Calculated properties

Compound; Functional; Remark; Result
MoOBr/Mo(321) adsorption system; rev-vdW-DF2; some starts fell apart, so it may be short-lived; "shortest Mo(adsorbate)–Mo(surface) bond length 2.47 Å; d(Br_ads–Mo_surf), shortest 2.75 Å; d(O_ads–Mo_surf), shortest 2.02 Å; length of the Mo–Br bond in the adsorbed state 2.66 Å; length of the Mo–O bond in the adsorbed state 2.01 Å"
Mo((CH3)3CN)2(NH3) adsorbed on Mo/N-terminated β-Mo2N(001); rev-vdW-DF2; the program warned about an electronic state; "shortest Mo(adsorbate)–Mo(surface) bond length 2.52 Å; d(N_ads–Mo_surf), shortest 2.04 Å; carbon–carbon bond length in the adsorbate 1.54 Å; maximum Mo–N bond distance in the adsorbate 2.32 Å; length of the C–N bond in the adsorbed state 1.46 Å"